hydroxylated α-cristobalite SiO2(101) (single silanols, 4.9 OH/nm²), band of the Si-O stretch of OH bonded to Si (mixed with the bend of OH bonded to Si; motion of the slab's own bonds; the lower in wavenumber of 2 such; one mode per cell) at the reacting site after the step O-SiMe3* + AlMe3 → O-AlMe2* + SiMe4 (earlier: SiMe3(NMe2) binds at O-H and loses NMe2 as HNMe2), 1.6 nm² surface cell / r2SCAN+rVV10 (remark: the product may have lower forms) / mean length of the stretching bonds: 1.639 Å / Cartesian force constant between the bond's two atoms (along the bond): 24.8 eV/Å² / share of the named motion in the band: 44 %